{"formula": "dichloro(tetramethylethylenediamine)cobalt adsorbed on bare Cu(111)", "case": "coverage 1.14 per nm², intact", "xc": "vdW-DF2", "remark": "partly dissociated, with a bond stretched by over 18%; at best metastable, as a reacted form is lower in r2SCAN+rVV10", "shortest bond length between an Co atom of the adsorbate and an Cu atom of the surface [Å]": 2.62}